First-principles data

Calculations on ZrTi2Pt3Si3 (space group P3m1) with vdW-DF-C09 (remark: doubtful) yield a hole eff. mass (directional harmonic avg.) of 0.684 m0.
Calculations on C2H4O2SSe (space group Pc) (under an applied pressure of 4.5 GPa) with r²SCAN+D3(BJ) yield a hole eff. mass (directional harmonic avg.) of 1.202 m0.
Calculations on C18H8N4O2 (space group C2/m) with rVV10 (remark: doubtful) yield a hole eff. mass (directional harmonic avg.) of 1.844 m0.
With r2SCAN meta-GGA, we obtain for SnTlCsF6 (space group P312) (remark: doubtful) a hole eff. mass (directional harmonic avg.) of 5.300 m0.